Calculated properties

| crystal | space group | system | theory | net magnetic moment [μB/atom] |
|---|---|---|---|---|
| In2MnTeO8(010) surface | Cmmm | t_film = 10.4 Å | hybrid DFT (HSE06) | 0.25 |
| FeCoPdNi(110) surface | P4mm | t_film = 7.2 Å | vdW-DF-C09 | 1.44 |
| MgNi3 | P63/mmc | - | DFT-LDA | 0.26 |
| MnFeCo2Ni6 | P21/m | - | DFT (PBEsol) | 1.28 |